Calculated properties

With HSE06 on r2SCAN geometries, we obtain for an O atom (bonded to 1 In and 3 Zn; 3.37 Å from the defect) at interstitial H (charge -1; as H on metal; nearest metals Zn at 1.7 Å, In at 1.8 Å, Ga at 2.5 Å, Zn at 3.3 Å and Zn at 3.3 Å) in melt-quenched amorphous InGaZnO4 (quench rate 270 K/ps) (remark: such values missed their lab check; a learned potential made the glass; usually not the lowest form at this charge) a quadrupole coupling C_Q of ¹⁷O of 2.57 MHz.